reaction PtF6(g) + 5/2 SiH2Cl2(g) → PtSi(s) + 3/2 SiF4(g) + 5 HCl(g); rev-vdW-DF2 (remark: this method missed its lab check, putting depositions too far uphill); electronic reaction energy: -13.83 eV; reaction free energy with each gas at 1 bar (200 °C): -15.51 eV; reaction free energy with each gas at 1 bar (300 °C): -15.85 eV; reaction free energy with each gas at 1 bar (400 °C): -16.19 eV
reaction Ir(MeCp)(cod)(g) + 28 H2O(g) → Ir(s) + 14 CO2(g) + 75/2 H2(g), cod: 1,5-cyclooctadiene; RPBE//rev-vdW-DF2 (remark: this method missed its lab check, putting depositions too far uphill); electronic reaction energy: 11.41 eV; reaction free energy with each gas at 1 bar (200 °C): -6.94 eV; reaction free energy with each gas at 1 bar (300 °C): -9.38 eV; reaction free energy with each gas at 1 bar (400 °C): -11.92 eV